{"compound": "pristine MgO (100) facet", "system": "C atom (in a molecule with no bond to the surface; bonded to H, 2 C and Hf; one of 5 alike) of intact adsorbed HfCp(NMe2)3, coverage 0.71 per nm²", "method": "r2SCAN+rVV10", "internuclear distance of the carbon-hydrogen bond [Å]": 1.08, "d_min(C–C) [Å]": 1.41, "largest bond length d(C–C) [Å]": 1.42, "internuclear distance of the carbon-hafnium bond [Å]": 2.53, "height h above the top non-H atom of the adsorbate-free slab [Å]": 5.8}
{"compound": "a-HfO2 (6.7 F/nm²)", "system": "C atom (bonded to 2 H, C and Al; C-C 1.54 Å, C-Al 2.01 Å) of intact adsorbed AlEt3, coverage 0.84 per nm²", "method": "r2SCAN+rVV10", "remark": "one small patch, and a learned potential made the glass; the surface is metastable, as it has a lower form", "internuclear distance of the carbon-hydrogen bond [Å]": 1.10, "height h above the top non-H atom of the adsorbate-free slab [Å]": -0.8}
{"compound": "hydroxylated anatase TiO2(001), with 4.7 terminal OH per nm²", "system": "C atom (in C2H4O; bonded to 3 H and C) of reacted MeCHO (turned into C2H5O2 (with OH from the slab, on Ti)), coverage 0.78 per nm²", "method": "r2SCAN+rVV10", "remark": "the real surface's full reconstruction is left out; other products may be lower", "internuclear distance of the carbon-hydrogen bond [Å]": 1.09, "bond distance R(C–C) [Å]": 1.51, "height h above the top non-H atom of the adsorbate-free slab [Å]": 2.4}
{"compound": "low-cristobalite SiO2(101) covered with NH2 at an areal density of 4.9 nm⁻²", "system": "C atom (in C4H10AlO; bonded to H, O and 2 C) of the adsorbed product of the step N-H* + AlMe2(OiPr) → N-AlMe(OiPr)* + CH4, coverage 0.61 per nm²", "method": "r2SCAN+rVV10", "remark": "one of several forms of this termination; the surface is metastable, as it has a lower form; the product may have lower forms", "internuclear distance of the carbon-hydrogen bond [Å]": 1.10, "internuclear distance of the carbon-oxygen bond [Å]": 1.42, "bond distance R(C–C) [Å]": 1.52, "height h above the top non-H atom of the adsorbate-free slab [Å]": 2.3}
{"compound": "bare Ti(0001)", "system": "C atom (in C6H5CoO; bonded to H, 2 C and Co; one of 4 alike) of the adsorbed product of the step CoCp(CO)2 → Co(C5H5)(CO)* + CO*, coverage 0.84 per nm²", "method": "r2SCAN+rVV10", "remark": "the product may have lower forms", "internuclear distance of the carbon-hydrogen bond [Å]": 1.08, "d_min(C–C) [Å]": 1.41, "largest bond length d(C–C) [Å]": 1.43, "internuclear distance of the carbon-cobalt bond [Å]": 2.14, "height h above the top non-H atom of the adsorbate-free slab [Å]": 3.3}
{"compound": "pristine GaN (10-10) facet", "system": "C atom (bonded to H, O and 2 C) of intact adsorbed iPrOH, coverage 1.01 per nm²", "method": "r2SCAN+rVV10", "remark": "at best metastable, as a reacted form is lower", "internuclear distance of the carbon-hydrogen bond [Å]": 1.10, "internuclear distance of the carbon-oxygen bond [Å]": 1.46, "bond distance R(C–C) [Å]": 1.51, "height h above the top non-H atom of the adsorbate-free slab [Å]": 2.5}
{"compound": "bare CoSi2(111), ending in a Si-Co-Si trilayer", "system": "C atom (bonded to 3 H and O; one of 4 alike) of intact adsorbed Ti(OMe)4, coverage 0.91 per nm²", "method": "r2SCAN+rVV10", "internuclear distance of the carbon-hydrogen bond [Å]": 1.09, "internuclear distance of the carbon-oxygen bond [Å]": 1.44, "height h above the top non-H atom of the adsorbate-free slab [Å]": 2.7}
{"compound": "fluorinated ZnO(10-10) (wurtzite) with F at 11.9 per nm²", "system": "C atom (in CH3; bonded to 3 H, and to Zn of the surface) of reacted InMe3 (split into C2H6In (on F and O) and CH3 (on Zn)), coverage 0.75 per nm²", "method": "r2SCAN+rVV10", "remark": "the surface is metastable, as it has a lower form; other products may be lower", "internuclear distance of the carbon-hydrogen bond [Å]": 1.09, "adsorbate–substrate bond distance d(C–Zn) [Å]": 1.92, "height h above the top non-H atom of the adsorbate-free slab [Å]": 1.2}
{"compound": "pristine (010) facet of Pnma NiSi (smallest lattice constant b)", "system": "C atom (bonded to H, 2 C and Co, and to Ni of the surface) of intact adsorbed CoCp2, coverage 0.89 per nm²", "method": "r2SCAN+rVV10", "remark": "the thin slab distorts; the surface is metastable, as it has a lower form; partly dissociated, with a bond stretched by over 18%; a bond of the surface opens", "internuclear distance of the carbon-hydrogen bond [Å]": 1.15, "d_min(C–C) [Å]": 1.40, "largest bond length d(C–C) [Å]": 1.50, "internuclear distance of the carbon-cobalt bond [Å]": 2.12, "adsorbate–substrate bond distance d(C–Ni) [Å]": 2.27, "height h above the top non-H atom of the adsorbate-free slab [Å]": 1.8}
{"compound": "InGaZnO4 (amorphous, 6.9 surface OH per nm²)", "system": "C atom (in a molecule with no bond to the surface; bonded to H, N and 2 C; one of 2 alike) of intact adsorbed SiH3(NiPr2), coverage 0.86 per nm²", "method": "r2SCAN+rVV10", "remark": "one small patch, and a learned potential made the glass; the surface is metastable, as it has a lower form", "internuclear distance of the carbon-hydrogen bond [Å]": 1.09, "internuclear distance of the carbon-nitrogen bond [Å]": 1.49, "bond distance R(C–C) [Å]": 1.53, "height h above the top non-H atom of the adsorbate-free slab [Å]": 0.8}
{"compound": "Al2O3 (amorphous, 7.2 surface OH per nm²)", "system": "C atom (in a molecule with no bond to the surface; bonded to H, 2 C and Ru; one of 5 alike) of intact adsorbed (2,4-dimethylpentadienyl)(ethylcyclopentadienyl)ruthenium, coverage 0.90 per nm²", "method": "r2SCAN+rVV10", "remark": "one small patch, and a learned potential made the glass; the surface is metastable, as it has a lower form", "internuclear distance of the carbon-hydrogen bond [Å]": 1.08, "bond distance R(C–C) [Å]": 1.43, "internuclear distance of the carbon-ruthenium bond [Å]": 2.20, "height h above the top non-H atom of the adsorbate-free slab [Å]": 2.9}
{"compound": "ZrO2(-111) (monoclinic, hydroxylated, bridging OH at 4.5 nm⁻²)", "system": "C atom (bonded to 3 H and C) of intact adsorbed BuPO3H2, coverage 0.75 per nm²", "method": "r2SCAN+rVV10", "remark": "at best metastable, as a reacted form is lower", "internuclear distance of the carbon-hydrogen bond [Å]": 1.09, "bond distance R(C–C) [Å]": 1.52, "height h above the top non-H atom of the adsorbate-free slab [Å]": 5.8}